[DFT (PBEsol)] Ti4MoGeSi2 (Imm2), -2.4% biaxial strain in the (001) plane: volume per atom = 14.4 Å³ per atom